(112)-oriented Co<sub>2</sub>B surface in I4/mcm | DFT (r2SCAN) | surface energy σ: 2.77 J/m²
(10-1)-oriented MgY<sub>2</sub>Se<sub>4</sub> surface in C2/m | r²SCAN+rVV10 | surface energy σ: 0.62 J/m²
(21-30)-oriented Mn<sub>2</sub>Nb surface in P6<sub>3</sub>/mmc | DFT (r2SCAN) | surface energy σ: 2.38 J/m²
(10-10)-oriented TiP-type HfAs surface | DFT (r2SCAN) | surface energy σ: 1.20 J/m²
(212)-oriented InHg<sub>6</sub>AgSi<sub>4</sub>O<sub>4</sub>F<sub>24</sub> surface in P1 | DFT (r2SCAN) (remark: may be polar) | surface energy σ: 0.38 J/m²
(101)-oriented TeO<sub>2</sub> surface in P2<sub>1</sub>2<sub>1</sub>2<sub>1</sub> | r²SCAN+rVV10 | surface energy σ: 0.53 J/m²
(100)-oriented orthorhombic NbCaO<sub>3</sub> surface | DFT-PBEsol | surface energy σ: 1.29 J/m²
(210)-oriented MnTiH surface in Pmma | DFT (r2SCAN) | surface energy σ: 2.01 J/m²
Tl2RaGeTe4 in P21/c, (11-1) surface | DFT (r2SCAN) | surface energy σ: 0.18 J/m²
chalcopyrite ZnGeSb2 in I-42d, (100) surface | r²SCAN+D4 | surface energy σ: 0.68 J/m²
(111)-oriented NiCa<sub>2</sub>LiN<sub>2</sub> surface in P4<sub>2</sub>/mnm | DFT (r2SCAN) | surface energy σ: 1.06 J/m²
(10-10)-oriented Pa<sub>2</sub>BiS<sub>6</sub> surface in P-3 | r²SCAN+rVV10 | surface energy σ: 0.58 J/m²